LAK on r²SCAN geometries gives a Ga atom (bonded to 4 O; 3.11 Å from the defect) at interstitial H (charge -1; as H on metal; nearest metals In at 1.8 Å, Zn at 2.5 Å, Ga at 2.9 Å, In at 3.1 Å and Ga at 3.1 Å) in amorphous InGaZnO4 (cooled at 3 K/ps) (remark: such values missed their lab check; a learned potential made the glass; usually not the lowest form at this charge; includes a lasting rearrangement of the glass; the sign means little, as η is near 1) a C_Q(⁷¹Ga) of -13.2 MHz.

HSE06 on r²SCAN geometries gives a Ga atom (bonded to 4 O; 3.77 Å from the defect) at interstitial H (charge +1; as a hydroxyl; nearest metals Zn at 2.4 Å, Zn at 2.5 Å, Zn at 2.6 Å, Zn at 3.2 Å and Zn at 3.2 Å) in amorphous GaZnO_x (Ga/Zn = 1/2) (remark: such values missed their lab check; a learned potential made the glass) a C_Q(⁷¹Ga) of -13.3 MHz.

LAK on r²SCAN geometries gives a Ga atom (bonded to 4 O; to 5 O without the defect; 2.59 Å from the defect) at interstitial H (charge -1; as a hydroxyl; nearest metals Ga at 2.3 Å, Ga at 2.5 Å, Ga at 2.6 Å, Ga at 2.7 Å and Ga at 2.7 Å) in amorphous InGaO_x (In/Ga = 1/5) (remark: such values missed their lab check; a learned potential made the glass; metals trap two of the electrons, and in HSE06 such forms are almost never as stable as charge +1; includes a lasting rearrangement of the glass) a C_Q(⁷¹Ga) of -14.8 MHz.

r²SCAN gives a Ga atom (bonded to 4 O; 3.70 Å from the defect) at an O vacancy holding one H (charge -1; as H on metal; the missing O was bonded to 3 Ga; nearest metals Ga at 1.9 Å, Ga at 2.1 Å, Ga at 2.4 Å, Ga at 2.7 Å and Ga at 3.4 Å) in amorphous In-Ga oxide (In:Ga = 1:2) (remark: such values missed their lab check; a learned potential made the glass; it may ionize in a larger cell; metals trap two of the electrons, and in HSE06 such forms are almost never as stable as charge +1) a C_Q(⁷¹Ga) of -11.2 MHz and a η (EFG) of 0.39.

HSE06 on r²SCAN geometries predicts that a Ga atom (bonded to 4 O; 3.66 Å from the defect) at an O vacancy holding one H (charge +1; as H on metal; the missing O was bonded to 3 Ga; nearest metals Ga at 1.7 Å, Ga at 2.0 Å, Ga at 2.3 Å, Ga at 3.3 Å and In at 3.5 Å) in amorphous InGaO_x (In/Ga = 1/1) (remark: such values missed their lab check; a learned potential made the glass) has a C_Q(⁷¹Ga) of 13.4 MHz.

HSE06 on r²SCAN geometries predicts that a Ga atom (bonded to 4 O at 1.86 to 1.90 Å) in amorphous Ga-Zn oxide (Ga:Zn = 1:1) (defect-free, quenched sample 8) (remark: such values missed their lab check; a learned potential made the glass) has a C_Q(⁷¹Ga) of 14.1 MHz.

HSE06 on r²SCAN geometries predicts that a Ga atom (bonded to 5 O; 3.35 Å from the defect) at an O vacancy holding two H (charge 0; as two H on metals; the missing O was bonded to 2 In and 2 Ga; nearest metals Ga at 2.0 Å, Ga at 2.0 Å, In at 2.6 Å, In at 2.6 Å and Ga at 3.5 Å) in amorphous InGaO_x (In/Ga = 2/1) (remark: such values missed their lab check; a learned potential made the glass) has a C_Q(⁷¹Ga) of -24.2 MHz.

LAK on r²SCAN geometries gives a Ga atom (bonded to 4 O; 3.58 Å from the defect) at an O vacancy with one H 2.0 Å away (charge -1; as H on metal; the missing O was bonded to 3 In; the metals nearest to the vacant site are In at 1.7 Å, In at 1.7 Å, In at 2.2 Å, Ga at 3.6 Å and Ga at 3.6 Å) in non-crystalline In–Ga–Zn oxide with [In]:[Ga]:[Zn] = 3:1:2 (remark: such values missed their lab check; a learned potential made the glass; metals trap two of the electrons, and in HSE06 such forms are almost never as stable as charge +1) a C_Q(⁷¹Ga) of -9.5 MHz.

r²SCAN predicts that a Ga atom (bonded to 4 O; to 5 O without the defect; 2.50 Å from the defect) at interstitial H (charge -1; as a hydroxyl; nearest metals Ga at 2.3 Å, Ga at 2.3 Å, Ga at 2.4 Å, Ga at 2.5 Å and Ga at 2.9 Å) in amorphous Ga2O3 (remark: such values missed their lab check; a learned potential made the glass; metals trap two of the electrons; includes a lasting rearrangement of the glass) has a C_Q(⁷¹Ga) of 16.5 MHz and a η (EFG) of 0.71.

HSE06 on r²SCAN geometries gives a Ga atom (bonded to 4 O; to 5 O without the defect; 2.38 Å from the defect) at an O vacancy (charge +2; the missing O was bonded to 4 Ga; nearest metals Ga at 2.0 Å, Ga at 2.1 Å, Ga at 2.3 Å, Ga at 2.4 Å and Ga at 3.6 Å) in amorphous Ga-Zn oxide (Ga:Zn = 5:1) (remark: such values missed their lab check; a learned potential made the glass) a C_Q(⁷¹Ga) of 26.2 MHz.

HSE06 on r²SCAN geometries gives a Ga atom (bonded to 4 O; 3.69 Å from the defect) at interstitial H (charge -1; as H on metal; nearest metals Zn at 1.8 Å, In at 2.0 Å, Zn at 2.0 Å, Ga at 3.1 Å and Zn at 3.6 Å) in non-crystalline In–Ga–Zn oxide with [In]:[Ga]:[Zn] = 1:3:2 (remark: such values missed their lab check; a learned potential made the glass; usually not the lowest form at this charge; includes a lasting rearrangement of the glass) a C_Q(⁷¹Ga) of 14.0 MHz.

HSE06 on r²SCAN geometries gives a Ga atom (bonded to 5 O at 1.91 to 1.97 Å) in amorphous In-Ga-Zn oxide (In:Ga:Zn = 3:1:1) (defect-free, quenched sample 8) (remark: such values missed their lab check; a learned potential made the glass) a C_Q(⁷¹Ga) of 20.0 MHz.

HSE06 on r²SCAN geometries gives a Ga atom (bonded to 4 O; 3.68 Å from the defect) at an O vacancy (charge +2; the missing O was bonded to 1 In, 1 Ga and 1 Zn; nearest metals In at 2.1 Å, Zn at 2.3 Å, Ga at 2.6 Å, Ga at 3.7 Å and Ga at 3.9 Å) in amorphous In-Ga-Zn oxide (In:Ga:Zn = 1:2:1) (remark: such values missed their lab check; a learned potential made the glass) a C_Q(⁷¹Ga) of 16.7 MHz.

r²SCAN predicts that a Ga atom (bonded to 4 O; 3.68 Å from the defect) at an O vacancy with one H 2.4 Å away (charge -1; as H on metal; the missing O was bonded to 2 In, 1 Ga and 1 Zn; the metals nearest to the vacant site are In at 1.7 Å, Ga at 1.9 Å, Zn at 2.3 Å, In at 2.6 Å and Zn at 3.4 Å) in amorphous In-Ga-Zn oxide (In:Ga:Zn = 1:3:6) (remark: such values missed their lab check; a learned potential made the glass; it may ionize in a larger cell; metals trap two of the electrons, and in HSE06 such forms are almost never as stable as charge +1) has a C_Q(⁷¹Ga) of -14.2 MHz and a η (EFG) of 0.77.

HSE06 on r²SCAN geometries predicts that a Ga atom (bonded to 4 O; 3.67 Å from the defect) at interstitial H (charge -1; as H on metal; nearest metals Ga at 1.6 Å, Ga at 2.7 Å, Zn at 2.8 Å, Zn at 3.0 Å and Ga at 3.0 Å) in amorphous Ga-Zn oxide (Ga:Zn = 2:1) (remark: such values missed their lab check; a learned potential made the glass; usually not the lowest form at this charge; includes a lasting rearrangement of the glass) has a C_Q(⁷¹Ga) of -16.2 MHz.

HSE06 on r²SCAN geometries predicts that a Ga atom (bonded to 4 O; 3.63 Å from the defect) at an O vacancy holding one H (charge +1; as H on metal; the missing O was bonded to 1 In, 1 Ga and 2 Zn; nearest metals Zn at 1.9 Å, Zn at 1.9 Å, In at 2.2 Å, Ga at 2.5 Å and Ga at 3.6 Å) in non-crystalline In–Ga–Zn oxide with [In]:[Ga]:[Zn] = 1:4:1 (remark: such values missed their lab check; a learned potential made the glass) has a C_Q(⁷¹Ga) of 29.7 MHz.

r²SCAN gives a Ga atom (bonded to 5 O; 2.85 Å from the defect) at an O vacancy holding two H (charge +2; as one H on metal and a hydroxyl; the missing O was bonded to 2 Ga and 1 Zn; nearest metals Ga at 1.8 Å, Zn at 1.9 Å, Ga at 2.8 Å, Ga at 3.2 Å and In at 3.5 Å) in non-crystalline In–Ga–Zn oxide with [In]:[Ga]:[Zn] = 10:1:1 (remark: such values missed their lab check; a learned potential made the glass) a C_Q(⁷¹Ga) of 23.6 MHz and a η (EFG) of 0.16.

r²SCAN gives a Ga atom (bonded to 4 O; 3.34 Å from the defect) at interstitial H (charge +1; as a hydroxyl; nearest metals In at 2.5 Å, In at 2.5 Å, In at 2.6 Å, In at 3.1 Å and Ga at 3.3 Å) in non-crystalline In–Ga–Zn oxide with [In]:[Ga]:[Zn] = 3:2:1 (remark: such values missed their lab check; a learned potential made the glass) a C_Q(⁷¹Ga) of 21.4 MHz and a η (EFG) of 0.17.

LAK on r²SCAN geometries gives a Ga atom (bonded to 4 O; 2.97 Å from the defect) at interstitial H (charge -1; as H on metal; nearest metals Zn at 1.6 Å, In at 1.9 Å, Ga at 2.8 Å, In at 2.9 Å and Ga at 3.0 Å) in non-crystalline In–Ga–Zn oxide with [In]:[Ga]:[Zn] = 4:1:1 (remark: such values missed their lab check; a learned potential made the glass; usually not the lowest form at this charge; includes a lasting rearrangement of the glass; the sign means little, as η is near 1) a C_Q(⁷¹Ga) of 15.7 MHz.

HSE06 on r²SCAN geometries predicts that a Ga atom (bonded to 4 O; to 5 O without the defect; 3.29 Å from the defect) at interstitial H (charge -1; as a hydroxyl; nearest metals Zn at 2.3 Å, Zn at 2.4 Å, In at 2.4 Å, Zn at 2.5 Å and Ga at 3.3 Å) in non-crystalline In–Ga–Zn oxide with [In]:[Ga]:[Zn] = 2:1:2 (remark: such values missed their lab check; a learned potential made the glass; it may ionize in a larger cell; metals trap two of the electrons, and in HSE06 such forms are almost never as stable as charge +1) has a C_Q(⁷¹Ga) of 12.6 MHz.

HSE06 on r²SCAN geometries gives a Ga atom (bonded to 5 O at 1.85 to 2.12 Å) in amorphous In-Ga-Zn oxide (In:Ga:Zn = 2:3:1) (defect-free, quenched sample 8) (remark: such values missed their lab check; a learned potential made the glass) a C_Q(⁷¹Ga) of -15.4 MHz.